We ran ωB97X-D3(BJ) on gaseous Si(NMe2)(OMe) (name: (dimethylamido)(methoxo)silicon) and found that its zero-point energy is 3.440 eV.
We ran ωB97X-D3(BJ) on gaseous nOctSH (name: 1-octanethiol) and found that its zero-point energy is 6.752 eV.
We ran ωB97X-D3(BJ) on gaseous TeH(SiH3) (name: hydrido(silyl)tellurium) and found that its zero-point energy is 0.870 eV, its lowest vibrational frequency in the harmonic approximation is 154 cm^-1 and its maximum harmonic vibrational wavenumber is 2269 cm^-1.
We ran ωB97X-D3(BJ) on gaseous Rh(CO)(PMe3)⁻ (singlet, anion of: carbonyl(trimethylphosphine)rhodium) and found that its zero-point energy is 3.307 eV.
We ran ωB97X-D3(BJ) on gaseous P(SiH3)2⁻ (singlet, anion of: bis(silyl)phosphorus) and found that its zero-point energy is 1.380 eV.
When gaseous SnEt2Cl2⁺ (doublet, cation of: dichlorodiethyltin) is calculated with ωB97X-D3(BJ), the zero-point energy is 3.566 eV.
When gaseous NiI⁺ (triplet, cation of: nickel monoiodide) is calculated with ωB97X-D3(BJ) (remark: a ground state's spin is unsure), the zero-point energy is 0.016 eV and the harmonic wavenumber (ωe) is 266 cm^-1.
We ran ωB97X-D3(BJ) on gaseous AlCl3(SMe2)⁺ (doublet, in loosely held pieces, cation of: trichloro(dimethyl sulfide)aluminium) and found that its zero-point energy is 2.218 eV.
When gaseous GaH2(PH3)⁺ (singlet, cation of: dihydrido(phosphine)gallium) is calculated with ωB97X-D3(BJ), the zero-point energy is 1.116 eV and the maximum harmonic vibrational wavenumber is 2561 cm^-1.
When gaseous EtNH2⁺ (doublet, cation of: ethylamine) is calculated with ωB97X-D3(BJ), the zero-point energy is 2.460 eV.
When gaseous Te(tBu)F⁻ (doublet, anion of: (tert-butyl)fluorotellurium) is calculated with ωB97X-D3(BJ), the zero-point energy is 3.334 eV.
We ran ωB97X-D3(BJ) on gaseous Mo(cod)(CO)2⁻ (doublet, anion of: dicarbonyl(1,5-cyclooctadiene)molybdenum) and found that its zero-point energy is 5.369 eV.
When gaseous CdBr (name: cadmium monobromide) is calculated with ωB97X-D3(BJ), the zero-point energy is 0.014 eV and the harmonic wavenumber (ωe) is 233 cm^-1.
When gaseous AlMe2(CH2tBu)⁺ (doublet, cation of: dimethyl(neopentyl)aluminium) is calculated with ωB97X-D3(BJ), the zero-point energy is 5.995 eV.
We ran ωB97X-D3(BJ) on gaseous TiCl3(O2CH)⁺ (doublet, rearranged, cation of: trichloro(formato)titanium) and found that its zero-point energy is 0.753 eV, its lowest vibrational frequency in the harmonic approximation is 34 cm^-1 and its maximum harmonic vibrational wavenumber is 3053 cm^-1.
We ran ωB97X-D3(BJ) on gaseous MoF2(NH2)⁻ (triplet, anion of: amidodifluoromolybdenum) (remark: a ground state's spin is unsure) and found that its zero-point energy is 0.759 eV, its lowest vibrational frequency in the harmonic approximation is 147 cm^-1 and its maximum harmonic vibrational wavenumber is 3630 cm^-1.